Calculated properties

[DD-RSH-CAM] rutile SnO2, Zn_Sn defect: ZPL (e⁻ capture at q = 0) = 2.10 eV, lattice reorganization energy λ (e⁻ capture, initial q = 0) = 1.30 eV, avg. phonon energy (e⁻ capture at q = 0) = 54 meV, lower bound on the HR factor for electron capture at charge 0 = 24.3, classical barrier for electron capture by multiphonon emission at a center of charge 0 = 0.12 eV, vertical emission energy for radiative electron capture by the 0 state = 0.80 eV
[transition-state theory on rev-vdW-DF2//r²SCAN+rVV10] otherwise clean GaAs(001) with the β2(2×4) reconstruction, reaction H2(g) + CH3* → H* + CH4(g) (exchange with a surface group; the molecule's H atom bonds to the surface group's C atom, and the rest of the molecule stays on the surface) at a surface Ga atom at the trench's edge, neighbouring As site occupied by H, cell area 2.55 nm² (remark: not checked against measurements): log₁₀ of the rate of crossing the barrier from the gas, per free site, in s⁻¹, at p = 1 Torr and T = 400 °C = -12.4, log₁₀ of the rate of crossing the barrier from the gas, per free site, in s⁻¹, at p = 1 Torr and T = 550 °C = -9.4, log₁₀ of the rate of crossing the barrier from the gas, per free site, in s⁻¹, at p = 1 Torr and T = 700 °C = -7.3
[r²SCAN+rVV10] amorphous organosilica (SiCOH) with a quarter of its siloxane linkages replaced by Si-CH2-Si (represented by Si32C16O48H32), one Kr atom, migration saddle point at a single cell's bottleneck, within a ring of 8 Si, 3 C and 5 O, nearest atom of the unperturbed glass 1.83 Å from the center, Kr–H the shortest contact at 2.37 Å (remark: the glass is a bond-switching model): rigid-host harmonic ω_max of the guest = 150 cm-1, 2nd largest harmonic wavenumber of the guest species with the host immobilized = 110 cm-1
[DFT (r2SCAN)] amorphous InGaZnO_x (In/Ga/Zn molar ratio 1/1/4), Zn atom (bonded to 4 O at 1.86 to 2.12 Å), quenched structure 2, no defects (remark: such values missed their lab check; a learned potential made the glass): zinc-67 quadrupolar coupling C_Q = 34.2 MHz, asymmetry parameter η of the electric field gradient tensor = 0.67
[r²SCAN+rVV10] a free-standing (10-10) film of 3 cation layers cut from hexagonal (P-3m1) La2O3, indexed on a 3.9 × 3.9 × 6.1 Å cell, bare (remark: not checked against measurements; the k-mesh can miss a band edge): E_ea relative to the bulk conduction-band edge (mean of both sides) = 1.25 eV
[r²SCAN+rVV10] T-phase (P42/nmc) Hf0.5Zr0.5O2 (110) film with 8 layers of metal ions and vacuum on both sides, indexed on a 3.6 × 3.6 × 5.2 Å cell, Hf and Zr in alternate planes, in-plane lattice relaxed, with areas as cut, bare (remark: not checked against measurements): mean Bader charge of the cations in cation layer 1, counted inward from the surface and averaged over the two faces = 2.59 e, mean Bader charge of the cations in cation layer 2, counted inward from the surface and averaged over the two faces = 2.67 e, mean Bader charge of the cations in cation layer 3, counted inward from the surface and averaged over the two faces = 2.68 e, mean Bader charge of the cations in cation layer 4, counted inward from the surface and averaged over the two faces = 2.68 e
[PBEsol ΔSCF on r²SCAN geometries] beta-Si3N4, P_Si–C_Si pair, charge -3, atom: P with 3 N at 1.53 to 1.72 Å and 1 C at 1.79 Å, part of the defect (remark: such values missed their lab check, which had only other elements): P 2p core-level binding energy shift relative to substitutional P on the Si site in charge state +1 = -3.60 eV
[ωB97X-D3(BJ)] Al(CH3)2Cl + CH3 → Al(CH2)(CH3)Cl + CH4 (abstraction, gas phase): Δ_rS(298 K, 1 bar) = -9.8 J/(mol K), ZPE correction to ΔH_rxn = 7.2 kJ mol⁻¹